- tetragonal Ca2LaNbO6 (I4/m, #87): vdW-DF (remark: doubtful) orientationally averaged effective hole mass (harmonic average) 1.678 mₑ
- orthorhombic K2NaSbS2Se2 (Fmm2, #42): r2SCAN meta-GGA orientationally averaged effective hole mass (harmonic average) 1.167 mₑ, highest Γ-point phonon frequency of the simulation cell 357.6 cm⁻¹
- orthorhombic GaAlBAs3 (Imm2, #44): r2SCAN meta-GGA orientationally averaged effective hole mass (harmonic average) 0.199 mₑ
- orthorhombic Ca2AsN3 (Cmc21, #36): r2SCAN+D4 orientationally averaged effective hole mass (harmonic average) 2.648 mₑ
- tetragonal KGaTe2 (I4/mcm, #140): DFT (PBEsol) orientationally averaged effective hole mass (harmonic average) 0.555 mₑ, arithmetic mean of the Voigt and Reuss shear moduli 12.74 GPa, Young's modulus E in the Hill approximation 31.75 GPa, elastic tensor component C11 34.52 GPa, elastic tensor component C12 13.79 GPa
- orthorhombic Hg2Mg2STe2Se (Amm2, #38): DFT (PBEsol) orientationally averaged effective hole mass (harmonic average) 0.155 mₑ, arithmetic mean of the Voigt and Reuss shear moduli 13.42 GPa, Young's modulus E in the Hill approximation 36.56 GPa, Voigt-Reuss-Hill Poisson ratio ν_VRH 0.362, aggregate compressional wave velocity VP 3.290 km s⁻¹
- tetragonal AgMg2BO4 (I-42m, #121): DFT (PBEsol) orientationally averaged effective hole mass (harmonic average) 1.332 mₑ, arithmetic mean of the Voigt and Reuss shear moduli 53.88 GPa, Young's modulus E in the Hill approximation 143.7 GPa, elastic tensor component C11 230.9 GPa, elastic tensor component C12 117.6 GPa
- monoclinic SnHfSi2O8 (C2/m, #12): r2SCAN meta-GGA orientationally averaged effective hole mass (harmonic average) 1.549 mₑ